Computed values

* α-cristobalite SiO2 (101) with silanol number α_OH = 4.9 nm⁻² (single silanols), O atom (in C8H21HfO4; bonded to H, C and Hf; donating an H bond to O) of reacted Hf(OEt)4 (turned into C8H21HfO4 (with H from the slab, on O)), coverage 0.61 per nm²: PBEsol ΔSCF on r²SCAN+rVV10 geometries (remark: not checked against measurements; other products may be lower) core-level O 1s binding-energy shift (relative to O bonded to C and Hf in gaseous Hf(OEt)4, a mean over 4 such atoms) 2.05 eV
* hydroxyl-covered monoclinic HfO2(-111) with OH densities of 2.3 nm⁻² (terminal) and 2.3 nm⁻² (bridging), O atom (bonded to C; O-C 1.14 Å; one of 2 alike) of intact adsorbed Cr(CO)6, coverage 0.76 per nm²: HSE06 ΔSCF on r²SCAN+rVV10 geometries (remark: not checked against measurements; a bond of the surface opens; less sure, as electrons probably drifted into a level that the hole pulls down) core-level O 1s binding-energy shift (relative to O bonded to C in gaseous Cr(CO)6) -1.37 eV
* amorphous SiO2 with an amorphous Al2O3 overlayer, O atom (bonded to 2 Al at 1.68 to 1.70 Å with an angle of 164°; 3.0 Å from the defect's centre; 4.8 Å into the amorphous Al2O3 from the interface) at an O vacancy with added 2 H (charge 0; 2.2 Å into the amorphous Al2O3 from the interface) in a stack: PBEsol ΔSCF on HSE06 geometries (remark: atoms' shifts narrowly missed their lab check; one small model of the interface) core-level O 1s binding-energy shift (relative to the same atom without the defect) -0.08 eV, initial-state part of the O 1s shift (relative to the same atom without the defect) -0.03 eV, final-state (screening) part of the O 1s shift (relative to the same atom without the defect) -0.05 eV
* hydroxyl-terminated wurtzite ZnO(0001) with bridging OH at a surface density of 5.6 nm⁻², O atom (in C2H7GaNO; bonded to H and Ga) of the adsorbed product of the step O-Ga(NMe2)2* + H2O → O-Ga(NMe2)(OH)* + HNMe2 (earlier: Ga(NMe2)3 monomer binds at O-H and loses NMe2 as HNMe2), coverage 0.92 per nm²: HSE06 ΔSCF on r²SCAN+rVV10 geometries (remark: not checked against measurements; the slab has an unscreened polarization field; the product may have lower forms) core-level O 1s binding-energy shift (relative to O bonded to 2 H in gaseous H2O) -5.58 eV